DFT results

Within LDA, Co$_{3}$Pd$_{5}$ (#123) (biaxial ε$_{∥}$ = -3%, (001) plane) (remark: doubtful) is found to have a strain energy per atom of 22.54 meV per atom.
Within r2SCAN+D3(BJ)-ATM, H$_{11}$Na$_{2}$O$_{8}$P (#31) (+1.5% uniaxial strain parallel to [100]) is found to have a strain energy per atom of 0.275 meV per atom and a uniaxial stress σ (positive in tension) of 0.631 GPa.
Within SevenNet-l3i5 (machine-learned potential), Cu$_{3}$S$_{4}$Sb (#215) (biaxial ε$_{∥}$ = -1%, (110) plane) is found to have a strain energy per atom of 0.647 meV per atom and an average in-plane stress (σ$_{xx}$ + σ$_{yy}$)/2 (tensile > 0) of -0.508 GPa.
Al$_{3}$AsN$_{2}$ (#119) (biaxial ε$_{∥}$ = +0.75%, (001) plane) was studied in r2SCAN, where its strain energy per atom equals 0.729 meV per atom and its average in-plane stress (σ$_{xx}$ + σ$_{yy}$)/2 (tensile > 0) equals 1.237 GPa.
Within r2SCAN, AlIn$_{5}$P$_{5}$Sb (#25) (+2% axial strain along [100] at fixed cross-section) is found to have a strain energy per atom of 3.760 meV per atom and a uniaxial stress σ (positive in tension) of 2.295 GPa.
PbSeSnTe (#129) (under biaxial strain of +1.5% in the (001) plane, other dimensions fixed) was studied in rev-vdW-DF2 (remark: doubtful), where its strain energy per atom equals 5.191 meV per atom.
Within SG4, Al$_{2}$Ru (#139) (biaxial ε$_{∥}$ = +0.75%, (100) plane) is found to have a strain energy per atom of 1.521 meV per atom and an average in-plane stress (σ$_{xx}$ + σ$_{yy}$)/2 (tensile > 0) of 2.452 GPa.
Within PET-OMat-S (machine-learned potential), BiNbO$_{4}$ (#36) (-1% uniaxial strain parallel to [010]) is found to have a strain energy per atom of 0.373 meV per atom and a uniaxial stress σ (positive in tension) of -0.804 GPa.
Within r2SCAN, Ga$_{2}$HfMgO$_{6}$ (#146) (+3% uniaxial strain parallel to [0001]) is found to have a strain energy per atom of 6.971 meV per atom and a uniaxial stress σ (positive in tension) of 7.188 GPa.
Within r2SCAN, AlAs$_{7}$Ga$_{2}$In$_{4}$ (#5) (biaxial ε$_{∥}$ = +0.8%, (001) plane) is found to have a strain energy per atom of 1.150 meV per atom and an average in-plane stress (σ$_{xx}$ + σ$_{yy}$)/2 (tensile > 0) of 0.906 GPa.
AlNiPdTi (#187) (biaxial ε$_{∥}$ = +2%, (10$\bar{1}$0) plane) was studied in PBEsol, where its strain energy per atom equals 9.027 meV per atom and its average in-plane stress (σ$_{xx}$ + σ$_{yy}$)/2 (tensile > 0) equals 5.008 GPa.
Within Vashishta (force field), beta-tridymite SiO2 (P63/mmc) (+3.6% shear strain between [1-100] and [0001]) is found to have a strain energy per atom of 1.420 meV per atom and a stress in shear of 0.735 GPa.
Li$_{2}$O$_{3}$Si (#36) (+3.6% axial strain along [010] at fixed cross-section) was studied in PET-MAD-S 1.6+D3(BJ) (machine-learned potential), where its strain energy per atom equals 5.518 meV per atom and its uniaxial stress σ (positive in tension) equals 4.959 GPa.
Within PET-OMat-S (machine-learned potential), CrPt5 (Pm) (-1.2% uniaxial strain along [010]) is found to have a strain energy per atom of 1.461 meV per atom and a uniaxial stress σ (positive in tension) of -2.587 GPa.
Within SevenNet-0 (machine-learned potential), Al$_{4}$Co$_{5}$NiTi$_{2}$ (#139) (+1.5% uniaxial strain parallel to [001]) is found to have a strain energy per atom of 0.898 meV per atom and a uniaxial stress σ (positive in tension) of 1.498 GPa.
C$_{2}$O$_{4}$Pb (#15) (biaxial ε$_{∥}$ = +1.6%, (010) plane) was studied in rev-vdW-DF2, where its strain energy per atom equals 0.940 meV per atom and its average in-plane stress (σ$_{xx}$ + σ$_{yy}$)/2 (tensile > 0) equals 0.865 GPa.
β-W (-1.5% uniaxial strain parallel to [110]) was studied in spline MEAM (force field), where its strain energy per atom equals 2.461 meV per atom and its uniaxial stress σ (positive in tension) equals -3.268 GPa.
Within PET-OMAD-S (machine-learned potential), Ga$_{5}$In$_{2}$P$_{6}$Sb (#160) (biaxial ε$_{∥}$ = +0.75%, (0001) plane) is found to have a strain energy per atom of 1.079 meV per atom and an average in-plane stress (σ$_{xx}$ + σ$_{yy}$)/2 (tensile > 0) of 1.031 GPa.
Within MEAM (force field), CoCu$_{2}$ (#164) (biaxial ε$_{∥}$ = +1.5%, (0001) plane) is found to have a strain energy per atom of 4.424 meV per atom and an average in-plane stress (σ$_{xx}$ + σ$_{yy}$)/2 (tensile > 0) of 3.905 GPa.
fcc Ag (biaxial ε$_{∥}$ = -0.75%, (111) plane) was studied in LAK (remark: doubtful: the k-mesh, or the interpolation on it, may be too coarse), where its strain energy per atom equals 1.119 meV per atom and its average in-plane stress (σ$_{xx}$ + σ$_{yy}$)/2 (tensile > 0) equals -1.221 GPa.
Fe$_{4}$Ni$_{3}$ (#139) (-2.4% uniaxial strain parallel to [001]) was studied in EAM (force field) (remark: doubtful: it relaxed to a cell whose proportions differ from the given one's by over 8%), where its strain energy per atom equals 1.134 meV per atom and its uniaxial stress σ (positive in tension) equals -1.257 GPa.
Within PET-OMat-S (machine-learned potential), RuPtCoAl$_{3}$ (P4mm, #99) (+1.5% biaxial strain in the (001) plane) is found to have a strain energy per atom of 5.969 meV per atom and an average in-plane stress (σ$_{xx}$ + σ$_{yy}$)/2 (tensile > 0) of 4.726 GPa.
Cd$_{3}$SnTe$_{4}$ (#221) (+0.75% [110]/[001] shear strain) was studied in CHGNet 0.3.0 (machine-learned potential), where its strain energy per atom equals 0.039 meV per atom and its stress in shear equals 0.054 GPa.
Within PET-OMAD-S (machine-learned potential), Ru$_{6}$CuRhAl$_{16}$ (C2/m, #12) (+3% biaxial strain in the (001) plane) is found to have a strain energy per atom of 12.76 meV per atom and an average in-plane stress (σ$_{xx}$ + σ$_{yy}$)/2 (tensile > 0) of 4.949 GPa.